| Compound | Space group | System | Method | Remark | Result |
|---|---|---|---|---|---|
| CsVO3 | Pbcm | at 300 K | r2SCAN meta-GGA | - | cutoff frequency for 50% of the phonon heat transport 222 cm⁻¹ |
| Fe-Co compound FeCo7 | #123 | - | r²SCAN+SOC | - | orbital moment per Fe atom (M ∥ c) 0.052 μ_B; local orbital moment on Fe for spin quantisation along the a axis 0.051 μ_B |
| EuO8P2Sr2 | #166 | - | r²SCAN+SOC | - | magnetic anisotropy energy density 0.047 MJ/m³; magneto-crystalline anisotropy energy E_MCA 0.048 meV per magnetic atom |
| O6PtRbTe | #149 | - | r2SCAN meta-GGA | - | spin-wave stiffness constant D 21 meV Å²; micromagnetic exchange stiffness 0.06 pJ/m |
| PrCd(110)/Bi2Sn2O7(110) | - | - | r²SCAN+rVV10 with HSE06 band edges | this method failed a lab check: a barrier's change between two metals on one substrate; 4f levels left out | φBn 0.39 eV |
| AsMgMnO6 | #163 | - | r²SCAN+U | - | universal anisotropy 0.70 |
| Y-Hf-Co compound Y2HfCo2 | #71 | - | r²SCAN+SOC | - | local orbital moment on Y with [1 0 0.01] as the spin quantisation axis -0.007 μ_B; local orbital moment on Co with [1 0 0.01] as the spin quantisation axis 0.045 μ_B |
| Co12Zn2P7 | P-6 | - | r²SCAN+SOC | - | magnetic anisotropy energy density -0.18 MJ/m³; magneto-crystalline anisotropy energy E_MCA -0.086 meV per magnetic atom |
| BeAl2SiN4 | I-42m | Mn on Al's site | r²SCAN with HSE06 band edges | - | trap level Et − Ev (+1/+2) 1.56 eV; trap depth Ec − Et (+1/+2) 3.13 eV; trap level Et − Ev (0/+1) 2.21 eV; trap depth Ec − Et (0/+1) 2.48 eV |
| NaO8PrSe2 | #2 | N-for-O substitution, 2i site, fractional coordinates 0.27, 0.8, 0.98, in equilibrium with the competing phases the host would decompose into | r²SCAN with HSE06 band edges | further charges may be stable | formation energy at the VBM for charge state +2 0.11 eV |
| SnGeSe4 | P-42c | - | r²SCAN+rVV10 | - | one-dimensional r.m.s. amplitude of vibration of tin atoms at 298 K 0.115 Å; one-dimensional r.m.s. amplitude of vibration of germanium atoms at 298 K 0.116 Å; one-dimensional r.m.s. amplitude of vibration of selenium atoms at 298 K 0.136 Å |
| CdZnTe2(001)/Ca interface | - | - | r2SCAN meta-GGA | - | interface energy per unit area -3.21 J/m2 |
| NS3Sm3 | #62 | - | r2SCAN meta-GGA | - | Fröhlich polaron coupling constant for holes 1.81; h⁺ polaron binding energy 78 meV; polaron-renormalised hole mass 1.8 mₑ |
| Pbcn W2C(010) on R-3c LaAlO3(0001) | - | - | r²SCAN+rVV10 | this method failed a lab check: work of separation | work of separation per unit area 1.97 J/m2 |
| RbUS2 | R-3m | - | r²SCAN+rVV10 | - | magnetic moment at the U site 2.55 μ_B |
| Nb-Ir-Ga compound Nb14IrGa | #65 | iridium-193 Mössbauer spectra | r2SCAN meta-GGA | - | quadrupolar splitting for Ir 2.12 mm/s; Vzz(Ir) 13.6 ×10²¹ V/m²; EFG asymmetry parameter η at the Ir site 0.26 |
| manganese iron tungsten oxide (Mn2FeWO6) | #1 | - | r²SCAN+U | - | one-dimensional r.m.s. amplitude of vibration of manganese atoms at 0 K 0.046 Å; one-dimensional r.m.s. amplitude of vibration of iron atoms at 0 K 0.043 Å; one-dimensional r.m.s. amplitude of vibration of tungsten atoms at 0 K 0.028 Å; one-dimensional r.m.s. amplitude of vibration of oxygen atoms at 0 K 0.057 Å |
| silver bismuth indium sulfide (Ag2BiInS4) | #31 | - | r²SCAN+rVV10 | - | r.m.s. amplitude of vibration of silver parallel to the a axis at 298 K 0.185 Å; RMS atomic displacement (Ag, b axis, 298 K) 0.203 Å; 298 K rms displacement ⟨u_c²⟩^(1/2) of silver atoms 0.205 Å; r.m.s. amplitude of vibration of bismuth parallel to the a axis at 298 K 0.120 Å; RMS atomic displacement (Bi, b axis, 298 K) 0.167 Å; 298 K rms displacement ⟨u_c²⟩^(1/2) of bismuth atoms 0.181 Å |
| Ruddlesden-Popper HfO4Sr2 | #139 | Al-for-Hf substitution | r²SCAN with HSE06 band edges | further charges may be stable; The perfect crystal gains by a distortion that a defect or a carrier set off in another calculation, so it is probably unstable at 0 K, and these numbers are for the undistorted form | trap level Et − Ev (-1/0) 1.19 eV; trap depth Ec − Et (-1/0) 4.08 eV |
| Bi2Te2Se/WS2 bilayer | - | - | HSE06 with a spin-orbit shift | - | calculated band gap Eg of WS2 2.044 eV; calculated band gap Eg of Bi2Te2Se 0.506 eV |
| Au-Zn-Sn compound Au4Zn4Sn | #87 | - | r2SCAN meta-GGA | - | Vzz(Sn) -0.35 ×10²¹ V/m² |
| barium bismuth oxide (Ba5Bi2O10) | #9 | W-for-Bi substitution, 4a position, fractional coordinates 0.02, 0.35, 0.7, equilibrated with the crystal's decomposition phases | r²SCAN with HSE06 band edges | - | defect formation energy at mid-gap 0.61 eV |
| TbCuW2O8 | P-1 | - | GW (G0W0@r²SCAN) | 4f levels left out | calculated smallest valence-to-conduction band separation at the same k-point 2.78 eV; calculated band-gap energy (incl. SOC) 2.68 eV; calculated min. direct gap (incl. SOC) 2.72 eV |
| manganese scandium oxide (Mn2ScO6) | #162 | - | r²SCAN+U | - | K/μ 3.15 |